B2GP-PLYP-D3(BJ)//ωB97X-D3(BJ) run on gas-phase ion-pair dissociation e⁻ + SeI2 → SeI⁺ + I⁻ + e⁻ (remark: not checked against measurements) finished: reaction threshold energy from thermochemistry at 0 K = 7.30 eV
B2GP-PLYP-D3(BJ)//ωB97X-D3(BJ) run on F⁻ production by DEA to gas-phase SiF3Cl with SiF2Cl as the neutral fragment (remark: not checked against measurements) finished: reaction threshold energy from thermochemistry at 0 K = 3.47 eV
PBE0-D3(BJ)//ωB97X-D3(BJ) run on gas-phase dissociative ionization e⁻ + TiF2(NMe2) → TiF2 + NMe2⁺ + 2 e⁻ (remark: not checked against measurements; a ground state's spin is unsure; the ion is taken intact, though it has a lower isomer) finished: reaction threshold energy from thermochemistry at 0 K = 12.27 eV
r2SCAN-D4//ωB97X-D3(BJ) run on e + CHBrI2 → H + CBrI2+ + 2e (dissociative ionization, gas phase) finished: reaction threshold energy from thermochemistry at 0 K = 11.19 eV
B2GP-PLYP-D3(BJ)//ωB97X-D3(BJ) run on the gas-phase dissociative electron attachment e⁻ + Pd(OAc)2 → Pd(OAc) + OAc⁻ (remark: not checked against measurements) finished: reaction threshold energy from thermochemistry at 0 K = 0.27 eV
PBE0-D3(BJ)//ωB97X-D3(BJ) run on the gas-phase dissociative electron attachment e⁻ + NiOI → NiO⁻ + I (remark: not checked against measurements; a ground state's spin is unsure) finished: reaction threshold energy from thermochemistry at 0 K = 1.03 eV
ωB97M-V//ωB97X-D3(BJ) run on the gas-phase dissociative electron attachment e⁻ + InH3(NCMe) → InH2(NCMe)⁻ (as loosely held pieces) + H, NCMe: acetonitrile (remark: not checked against measurements) finished: reaction threshold energy from thermochemistry at 0 K = 1.73 eV
ωB97M-V//ωB97X-D3(BJ) run on dissociative electron attachment to gas-phase NbF5(C2H4) yielding NbF4(C2H4)⁻ + F (remark: not checked against measurements) finished: reaction threshold energy from thermochemistry at 0 K = 2.66 eV
ωB97M-V//ωB97X-D3(BJ) run on the gas-phase ion-pair formation e⁻ + AlMe2(SiMe3) → AlMe2⁺ + SiMe3⁻ + e⁻ (remark: not checked against measurements) finished: reaction threshold energy from thermochemistry at 0 K = 8.10 eV
PBE0-D3(BJ)//ωB97X-D3(BJ) run on gas-phase ion-pair formation e⁻ + V(O)Me3 → V(O)Me2⁻ + CH3⁺ + e⁻ (remark: not checked against measurements) finished: reaction threshold energy from thermochemistry at 0 K = 10.76 eV
r2SCAN-D4//ωB97X-D3(BJ) run on gas-phase dissociative electron attachment e⁻ + WO2H(OiPr) → WO2H⁻ + OiPr (remark: not checked against measurements; a ground state's spin is unsure) finished: reaction threshold energy from thermochemistry at 0 K = 3.00 eV
PBE0-D3(BJ)//ωB97X-D3(BJ) run on the gas-phase ion-pair formation e⁻ + AlMe2(vinyl) → AlMe2⁺ + C2H3⁻ + e⁻ (remark: not checked against measurements) finished: reaction threshold energy from thermochemistry at 0 K = 9.42 eV
PBE0-D3(BJ)//ωB97X-D3(BJ) run on F⁻ production by DEA to gas-phase NbFCl4 with NbCl4 as the neutral fragment (remark: not checked against measurements) finished: reaction threshold energy from thermochemistry at 0 K = 1.19 eV
CCSD(T)//ωB97X-D3(BJ) run on gas-phase ion-pair process e⁻ + GeCl(OH)2 → GeCl(OH)⁺ + OH⁻ + e⁻ (remark: not checked against measurements) finished: reaction threshold energy from thermochemistry at 0 K = 10.37 eV
r2SCAN-D4//ωB97X-D3(BJ) run on gas-phase dissociative ionization e⁻ + SnMeCl2 → SnCl2 + CH3⁺ + 2 e⁻ (remark: not checked against measurements) finished: reaction threshold energy from thermochemistry at 0 K = 11.06 eV
PBE0-D3(BJ)//ωB97X-D3(BJ) run on gas-phase ion-pair dissociation e⁻ + CHF2I → CF2I⁺ + H⁻ + e⁻ (remark: not checked against measurements) finished: reaction threshold energy from thermochemistry at 0 K = 11.56 eV